Simulation summary

Task: estimate the hybrid DFT (HSE06) result for Ge incorporated on the As sublattice in AlIn₃AsSb₃ in Amm2, No. 38 (1 out of 4).
Answer: substitutional energy 1.4 eV